{"formula": "AlNi2Sb", "sg": "P4mm, No. 99", "case": "-1.5% equibiaxial strain in (100)", "xc": "MACE-MPA-0 (machine-learned potential)", "average volume per atom [Å³ per atom]": 14.9}